{"formula": "Pd2Ni2GeSi", "sg": "P4mm", "xc": "DFT (PBEsol)", "average DOS within approximately ±0.4 eV of the Fermi level [states/eV per atom]": 0.206}
{"formula": "BaSrPdAg", "sg": "F-43m", "case": "(110) surface, 13.5 Å film", "xc": "DFT (PBEsol)", "WF [eV]": 2.25}
{"formula": "KAgRuF6", "sg": "P312", "case": "neutral H interstitial, 27-atom cell, from the pure elements", "xc": "MACE-MPA-0+D3(BJ) (machine-learned potential)", "defect formation energy [eV]": -0.49}
{"formula": "Sc3ZrPd12", "sg": "P4/mmm", "xc": "r2SCAN+rVV10", "average DOS within approximately ±0.4 eV of the Fermi level [states/eV per atom]": 0.531}